First-principles data

[ωB97M-V//ωB97X-D3(BJ)] gas-phase dissociation Ta(NtBu)(NMe2)3⁻ → Ta(NtBu)(NMe2)2 + NMe2⁻ (remark: not checked against measurements; the ion is at best metastable): 0 K dissociation energy = 3.20 eV
[r2SCAN+rVV10] SiH₃Cl/Si(100)-p(2×2), clean surface with buckled dimers, coverage 0.85 per nm², intact (remark: at best metastable, as a reacted form is lower in r2SCAN+rVV10): min. d(Cl–Si), adsorbate Cl to surface Si = 2.61 angstrom, largest-magnitude change in Si-Cl bond length on adsorption (signed) = 0.056 angstrom, largest-magnitude change in Si-H bond length on adsorption (signed) = -0.004 angstrom
[harmonic transition-state theory on r2SCAN+rVV10//rev-vdW-DF2] splitting of chemisorbed SiBr₂CH₃ into adsorbed SiBrCH₃ and a bromine adatom on Si-terminated C54-type TiSi₂(111) (remark: the same calculation in rev-vdW-DF2 missed its lab check on barriers): log10 k_fwd (s⁻¹) at 200 °C = 11.6, log10 k_fwd (s⁻¹) at 300 °C = 11.8, log10 k_fwd (s⁻¹) at 400 °C = 11.9, common logarithm of the rate constant of the back reaction in s⁻¹ per site, at 300 °C and unit coverages = 10.5
[harmonic transition-state theory on optB88-vdW//rev-vdW-DF2] reaction Mo(N(CH3)2)* → Mo(CH3NCH2)* + H* on Mo(111) (remark: the same calculation in rev-vdW-DF2 missed its lab check on barriers; the barrier may be too low, as DFT didn't follow the whole path): log10 k_fwd (s⁻¹) at 200 °C = 7.2, log10 k_fwd (s⁻¹) at 300 °C = 8.2, log10 k_fwd (s⁻¹) at 400 °C = 8.9, common logarithm of the rate constant of the back reaction in s⁻¹ per site, at 300 °C and unit coverages = 7.3
[HSE06-D3(BJ)//r2SCAN+rVV10 with a CCSD(T) cluster correction] α-cristobalite SiO2(101) with 4.9 single silanols per nm², etch step (*NH)SiF3 + H2O(g) → *NH2 + SiF3(OH)(g) (H2O breaking the last Si-N back bond), 1.63 nm² cell (remark: not checked against measurements): ΔE_ads prior to reaction (< 0 when bound) = -0.77 eV, ΔE_rxn with reactants and products at infinite separation = -0.09 eV, energy of reaction from infinitely separated reactants to surface-bound products prior to desorption = -1.03 eV
[DD-r2SCAN] cubic diamond (C), vacancy complexed with a substitutional Ge dopant, in its lowest form at each charge: algebraically smallest eigenvalue of Pij, the elastic dipole tensor, in the 0 charge state (positive if the crystal expands) = -14.1 eV, intermediate eigenvalue of the elastic dipole tensor in charge state 0 (positive for lattice expansion) = 30.0 eV, elastic dipole tensor, max. principal value (q = 0, > 0 for expansion) = 30.0 eV
[DFT-HSE06] monoclinic HfO₂, Mo at the Hf position, charge -3, spin 1/2, about C1 symmetry, nucleus: Hf with 7 O at 1.99 to 2.29 Å, 3.89 Å from the atom with the most spin (remark: this charge is never the stable one): N↑ − N↓ in the atom's Voronoi cell = 0.002 electrons, Nd↑ − Nd↓ in the atom's PAW sphere = 0.001 electrons
[one-shot HSE06 on r2SCAN+rVV10 orbitals and geometries] polar o-phase (Pca21) Hf₀.₅Zr₀.₅O₂ (110) film with 8 layers of metal ions and vacuum on both sides, polar axis c, Hf and Zr in alternate planes, with 2 H2O taken up on each face per 37 Å² cell (remark: the same calculation in r2SCAN+rVV10 missed its lab check): surface formation energy (mean of both faces, relative to the crystal and free H2O at 0 K) = 0.08 J m⁻², E_ads per H₂O on the clean slab (negative if exothermic) = -1.741 eV
[HSE06 on r2SCAN geometries] amorphous InGaZnO4 (cooled at 270 K/ps), O atom (bonded to 3 In; 1.56 Å from the defect) at interstitial H (charge +1; as a hydroxyl; nearest metals Zn at 2.4 Å, In at 2.6 Å, Ga at 2.6 Å, In at 2.8 Å and In at 2.9 Å) (remark: such values missed their lab check; a learned potential made the glass): ¹⁷O quadrupole coupling constant (C_Q) = 4.79 MHz
[DD-r2SCAN] Ge, O interstitial complexed with a substitutional P dopant, in its lowest form at each charge: lowest of the three principal elastic dipole components, charge +1, Fermi level pinned to the VBM (positive = lattice dilation) = 0.1 eV, middle principal elastic dipole moment at charge +1, Fermi level at VBM (sign convention: positive expands the crystal) = 0.5 eV, P1 in the +1 charge state for EF = Ev (elastic dipole principal values ordered P1 ≥ P2 ≥ P3, positive for dilatation of the crystal) = 13.6 eV
[ωB97M-V/SMD//B3LYP-D4] second intermediate in the aqueous cleavage of the Hf-O bond of Hf(OH)3-OTi(OH)3 (a cluster model of doped or mixed HfO2) by H2O2 (keeping its O-O bond), 3 further explicit waters, etchant at 1 mol/L, a path on which the metal first binds the new group; at this point: with the bond whole and a new group other than water on the metal: Wiberg bond index (WBI) for the Hf-O bond to the departing group = 0.39, central Hf atomic charge (IAO) = 1.70 e, net atomic charge of the leaving O from IAO population analysis = -0.79 e
[DFT-HSE06] c-In₂O₃, vacant In site complexed with Ga at the In position, charge 0, spin 1/2, on the In site with 6 O at a mean 2.19 Å and the In site with 6 O at a mean 2.19 Å, about C1 symmetry, nucleus: In with 6 O at 2.13 to 2.45 Å, 2.45 Å from the atom with the most spin: CQ(¹¹⁵In) = 229 MHz, η_EFG = 0.44, N↑ − N↓ in the atom's Voronoi cell = -0.001 electrons, PAW-sphere s spin population of the atom = -0.001 electrons, integrated p spin density inside the atomic PAW sphere = -0.001 electrons, Nd↑ − Nd↓ in the atom's PAW sphere = 0.001 electrons
[r2SCAN on r2SCAN+rVV10 geometries] bare NiSi(010), in the setting Pnma, whose b is the shortest axis, reacted Si2Cl6 (split into Cl4Si2 (on Ni and Si) and 2 × Cl (on Si)), coverage 0.89 per nm² (remark: the thin slab distorts; the surface is metastable, as it has a lower form; other products may be lower): work function of the adsorbate-covered surface = 5.09 eV
[LC-ωPBE-D3(BJ)/SMD//B3LYP-D4 with no outer waters and a literature proton hydration energy] the aqueous equilibrium [Zn(NH3)3(H2O)3]²⁺ ⇌ [Zn(NH3)3(OH)]⁺ + 2 H2O + H⁺ (remark: the same calculation in ωB97M-V/SMD missed its lab check; the method's mean absolute error on like measurements is 4.1 log units): negative base-10 logarithm of the acid dissociation constant at 25 °C = 4.3
[detailed balance with unit sticking on optB88-vdW//rev-vdW-DF2] cyclo[CH2CH2CH2CHCH] adsorbed on Co(0001) (remark: the same calculation in rev-vdW-DF2 missed its lab check on binding energies): log10 k_des(200 °C) in s⁻¹ = 6.5, log10 k_des(300 °C) in s⁻¹ = 8.4, log10 k_des(400 °C) in s⁻¹ = 9.7
[DFT-r2SCAN] Σ37 (610)[001] symmetric tilt grain boundary in rock-salt TiN (remark: not checked against measurements; the work of separation may be too high; may not be converged): interfacial work of separation = 1.44 J m⁻²
[transition-state theory on optB88-vdW//r2SCAN+rVV10] W (110), bare, trichloro(cyclopentadienyl)hafnium adsorbed on a full inhibitor layer of butanethiol (bound by BuSH → C4H9* + S* + ½ H2; 2.7 per nm²), 1.48 nm² cell, gas at 10 Pa (remark: not checked against measurements; with estimated vibrations): log10(θ) at adsorption-desorption equilibrium for the intact molecule, 250 °C, reactions ignored = -6.0
[PBE0-D3(BJ)//ωB97X-D3(BJ)] gaseous Rh(Me-amd)2⁺, singlet, cation of: bis(N,N'-dimethylacetamidinato)rhodium (remark: a ground state's spin is unsure): ΔE_elec(triplet − singlet) = 0.08 eV
[HSE06 ΔSCF on r2SCAN+rVV10 geometries] clean anatase TiO₂(101) surface, O atom (in MoO2; bonded to Mo) of the adsorbed product of the step MoO2Cl* → MoO2* + Cl* (earlier: MoO2Cl2 dissociates at its bond to Cl), coverage 0.86 per nm² (remark: its lab check passed, but had no case like this; the product may have lower forms): binding energy Eb of the oxygen 1s level with respect to the vacuum level of the surface without adsorbates (calibrated to one measured line) = 536.17 eV, O 1s core-level shift with respect to the substrate line = 0.53 eV
[RPBE on r2SCAN geometries] Na on Ta's site in amorphous Ta2N, mean over sites (remark: not checked against measurements; a learned potential made the glass; other atoms move most in some hops; some hops end in hardly any well; only 1 site gave a value; sites were chosen for an easy hop of the host's atom): Em into a neighbouring V_Ta = 0.35 eV
[LAK on r2SCAN geometries] a-InGaZnO (In:Ga:Zn = 1:1:2), O atom (bonded to 1 In, 2 Ga and 1 Zn at 1.88 to 2.32 Å), defect-free, quenched sample 1 (remark: such values missed their lab check; a learned potential made the glass): ¹⁷O quadrupole coupling constant (C_Q) = -2.39 MHz
[B2GP-PLYP-D3(BJ)//ωB97X-D3(BJ)] the gas-phase dissociative electron attachment e⁻ + ClO3 → ClO2 + O⁻ (remark: not checked against measurements): thermodynamic energy threshold E_thr at 0 K = 0.03 eV
[HSE06//r2SCAN+rVV10] initially bare amorphous Al₂O₃ slab with 7.2 O/nm² removed and 2 F added in place of each, reaction O(surface) + 2 HF(g) → 2 F(surface) + H2O(g), 1.11 nm² cell (remark: not checked against measurements; a rebuilt layer, which a real surface needn't reach; one patch of a glass that a learned potential made; the slab may be too thin): coverage-averaged reaction energy, 0 → this coverage = -1.78 eV, ΔEr averaged over the coverage interval starting at 5.4 nm⁻² and ending at this coverage = -1.38 eV
[scalar-relativistic PBE0] an isolated pair of neutral Re and Bi atoms, lowest electronic state found, classical scattering by the repulsive part of the potential, by centre-of-mass energy (remark: not checked against measurements): σm at 100 eV = 6.13 Å², σm at 300 eV = 4.01 Å², σm at 1000 eV = 2.35 Å², σm at 3000 eV = 1.36 Å²
[rev-vdW-DF2//r2SCAN+rVV10] Mo native oxide, modeled as a-MoO₃ with 4.1 OH/nm², reaction [C2H3O2]* + HfCl4 → Cl* + [C2H3O2]HfCl3* at a full inhibitor layer of acetic acid (bound by AcOH + OH* → C2H3O2* + H2O; 4.1 per nm²), 1.46 nm² cell (remark: not checked against measurements; a surface atom is drawn up, over an unknown barrier; in the adsorbed product the ligand only bridges to the surface; one patch of a glass that a learned potential made; other bonds change too; the reference layer relaxed to a lower form): final-state energy with products adsorbed, relative to reactants at infinite separation = -0.97 eV
[RPBE + Boltzmann transport] Ti₂PbC MAX phase (remark: the same calculation in r2SCAN missed its lab check): ρph along the a axis at 373 K = 20.6 μΩ-cm, ρph along the c axis at 373 K = 88.7 μΩ-cm, phonon-limited electrical resistivity at 373 K, averaged over directions = 27.7 μΩ-cm
[CCSD(T)//PBE0-D3(BJ)] gas-phase reaction Hf(NMe2)3(StBu) → Hf(NMe2)3(SH) + Me2C=CH2 (remark: not checked against measurements): molar enthalpy of reaction, Δ_rH_m, at 298 K = 64.3 kJ/mol
[HSE06 on r2SCAN geometries] amorphous oxide of In and Zn in the atomic ratio 1:5, Zn atom (bonded to 4 O at 1.89 to 2.31 Å), defect-free, quenched sample 2 (remark: such values missed their lab check; a learned potential made the glass; the sign means little, as η is near 1): ⁶⁷Zn C_Q = 36.4 MHz
[rev-vdW-DF2] atomic hydrogen adsorbed as a layer on Co/Si-terminated CoSi(100), 1.17 nm² cell (remark: not checked against measurements; lies above a mixture of thinner and denser layers in rev-vdW-DF2): average formation energy per adsorbed species at 2.6 per square nanometre, relative to H₂ in the gas phase = -0.21 eV, average formation energy per adsorbed species at 5.1 per square nanometre, relative to H₂ in the gas phase = -0.22 eV
[HSE06 (partly with r2SCAN force constants) + T-matrix and Boltzmann transport] zinc-blende BP in F-43m, Cl on P's site, charge +2, no free-carrier scattering, 1e20 defects/cm³ (remark: the same calculation in r2SCAN missed its lab check on dopants that give free carriers; from a small supercell, whose images affect the defect strongly): average inverse relaxation time for phonon-defect scattering at 1.5 THz (force-constant change ΔK only) = 0.32 ns⁻¹, average inverse relaxation time for phonon-defect scattering at 2 THz (force-constant change ΔK only) = 1.2 ns⁻¹, average inverse relaxation time for phonon-defect scattering at 3 THz (force-constant change ΔK only) = 10 ns⁻¹, average inverse relaxation time for phonon-defect scattering at 4 THz (force-constant change ΔK only) = 190 ns⁻¹, average inverse relaxation time for phonon-defect scattering at 6 THz (force-constant change ΔK only) = 45 ns⁻¹, average inverse relaxation time for phonon-defect scattering at 8 THz (force-constant change ΔK only) = 80 ns⁻¹
[a mean-field microkinetic model on RPBE//rev-vdW-DF2 (worse than guessing on published processes)] IrF₆/SiH₄ thermal ALD process for Ir on Ir(111), doses: 10 Pa for 2 s then 100 Pa for 10 s, with 5 s purges (remark: this model missed its lab check; some by-products' volatility is assumed; no growth of Ir, with solid Ir3Si4 favoured; that may be false, as this functional puts deposition too far uphill): net Ir atom uptake per ALD cycle at 100 °C = 0.00 atoms/nm²
[scalar-relativistic r2SCAN] As–Br pair (neutral atoms, isolated), lowest electronic state found, spin-unrestricted: spin-squared expectation value ⟨S²⟩ at 0.25 Å = 2.00, spin-squared expectation value ⟨S²⟩ at 0.3 Å = 0.00, spin-squared expectation value ⟨S²⟩ at 0.35 Å = 0.00, spin-squared expectation value ⟨S²⟩ at 0.4 Å = 0.00, spin-squared expectation value ⟨S²⟩ at 0.45 Å = 0.00, spin-squared expectation value ⟨S²⟩ at 0.5 Å = 0.00